DFT results

aqueous [Hg(C2H3N3)2(H2O)3]²⁺, distorted square pyramidal, singlet, ligand bound by 2 ring N, protonated at ring N ×2; ligand, in any protonation state: 1,2,4-triazole / ωB97M-V/SMD//B3LYP-D4 with no outer waters (remark: a structure keeps a stray imaginary mode) / lowest Wiberg bond order from Hg to the ligand's ring N: 0.35 / highest Wiberg bond order from Hg to the ligand's ring N: 0.36 / maximum Hg–OH₂ Wiberg bond index: 0.04